Computed values

Ag2 Li1 S4 Sb1 [I$\bar{4}$], (110) face
functional: r2SCAN+rVV10
surface energy σ: 0.5 J/m^2

hexagonal WC [P-6m2], (30-31) surface
functional: DFT-r2SCAN
surface energy σ: 4.0 J/m^2
expt.: WC (P-6m2): mean surface energy = 2.8 J/m²

Cs3 Nb9 Sb7 [P$\bar{6}$m2]
functional: r2SCAN+rVV10
calculated band gap E$_{g}$: 0.0 eV

Sr5V3O13 [P63/m]
functional: DFT-HSE06
formation energy per atom: -2.9 eV/atom

Ba3 Ge1 O5 [P4/ncc], (101) face
functional: DFT-r2SCAN
surface energy σ: 0.7 J/m^2

Ge4 Sc2 Ti3 [Pnma], (001) face
functional: DFT-r2SCAN
work function Φ: 4.0 eV

C9 N1 Ti10 [P4/m], slab: large
functional: DFT-r2SCAN
ΔE_H* (r2SCAN): -0.44 eV

Br1 Cu3 F1 Ga2 La5 Si3 [R3m]
functional: r2SCAN+rVV10
mean atomic volume: 23 A^3/atom